Computed values

Within r2SCAN+rVV10, cubic BaPbMo2O6 (barium lead molybdenum oxide) (Fm-3m, No. 225) (remark: doubtful: the cell and its end members may not have kept one structure) is found to have a ΔH_mix relative to BaMoO3 (Pm-3m) and PbMoO3 (Pm-3m) of 0.037 meV/atom.